Simulation summary

clean Ge(001)-2x1, reaction GeH3SiH3(g) → GeH2SiH3* + H* (dissociative adsorption) at neighbouring atoms of two dimers in one row (bare Ge and bare Ge), surface supercell of 2.56 nm² | r2SCAN+rVV10 | d(Ge–Ge) at the TS (bond formed): 2.90 Å | transition-state interatomic distance of the H–Ge bond made in the reaction: 1.77 Å | TS bond length of the Ge–H bond that is cleaved: 1.82 Å | lower bound on ν‡ (imaginary mode, absolute value): 259 cm^-1